Calculated properties

Formula & Symmetry & Theory & Result \\
\hline
VW3 & Immm & r²SCAN & Hill-averaged shear modulus G$_{H}$ 126.0 GPa; modulus of elasticity (Hill average) 330.3 GPa; Poisson's ratio (Hill) 0.311; longitudinal sound speed in the polycrystalline material 5.284 km s⁻¹; polycrystalline transverse sound velocity 2.768 km s⁻¹; Debye temperature from elastic wave velocities 372.1 K \\
Co$_{2}$Ge$_{4}$TiZr$_{2}$ & Cm & PET-OMat-S (machine-learned potential) & Hill-averaged shear modulus G$_{H}$ 59.51 GPa; modulus of elasticity (Hill average) 155.9 GPa; highest Γ-point phonon frequency of the simulation cell 318.7 cm^-1; energy relative to the composition-weighted average of Co$_{2}$Ti$_{3}$Ge$_{4}$ and Co$_{2}$Zr$_{3}$Ge$_{4}$ in their C2/m forms -5.675 meV/atom; Poisson's ratio (Hill) 0.310; longitudinal sound speed in the polycrystalline material 5.412 km s⁻¹ \\
InBNP & Cm & PET-MAD-S 1.6 (machine-learned potential) & Hill-averaged shear modulus G$_{H}$ 34.06 GPa; modulus of elasticity (Hill average) 90.55 GPa; Poisson's ratio (Hill) 0.329; longitudinal sound speed in the polycrystalline material 5.465 km s⁻¹; polycrystalline transverse sound velocity 2.757 km s⁻¹; Debye temperature from elastic wave velocities 366.7 K \\
GaO$_{4}$Ta & C2/m & MACE-MPA-0 (machine-learned potential) & Hill-averaged shear modulus G$_{H}$ 50.44 GPa; modulus of elasticity (Hill average) 136.6 GPa; Poisson's ratio (Hill) 0.354; longitudinal sound speed in the polycrystalline material 5.763 km s⁻¹; polycrystalline transverse sound velocity 2.738 km s⁻¹; Debye temperature from elastic wave velocities 390.6 K \\